{"compound": "[Hf(C7H3NO4)(OH)2(H2O)2] in aqueous solution", "system": "pentagonal bipyramidal, singlet, ligand bound by 2 carboxyl O and 1 ring N; ligand, in any protonation state: dipicolinate", "method": "B3LYP-D4/C-PCM with no outer waters", "O–H bond length of the H with the most positive partial charge [Å]": 0.971, "E_ZPE [kJ mol⁻¹]": 443.7, "ligancy of Hf": 7}
{"compound": "[Ce(C2H3O2)3(H2O)4] in aqueous solution", "system": "distorted tricapped trigonal prismatic, doublet, ligand bound by 5 carboxyl O; ligand, in any protonation state: acetate", "method": "B3LYP-D4/C-PCM with no outer waters", "O–H bond length of the H with the most positive partial charge [Å]": 0.970, "E_ZPE [kJ mol⁻¹]": 643.5, "ligancy of Ce": 9}
{"compound": "aqueous [RuO2(C2O4)(H2O)]", "system": "trigonal bipyramidal, triplet, ligand bound by 2 carboxyl O; ligand, in any protonation state: oxalate", "method": "B3LYP-D4/C-PCM with no outer waters", "O–H bond length of the H with the most positive partial charge [Å]": 0.976, "E_ZPE [kJ mol⁻¹]": 153.8, "ligancy of Ru": 5}
{"compound": "[Hf(C2H3O2)2(OH)3(H2O)]⁻(aq)", "system": "pentagonal bipyramidal, singlet, ligand bound by 3 carboxyl O; ligand, in any protonation state: acetate", "method": "B3LYP-D4/C-PCM with no outer waters", "O–H bond length of the H with the most positive partial charge [Å]": 0.970, "E_ZPE [kJ mol⁻¹]": 426.2, "ligancy of Hf": 7}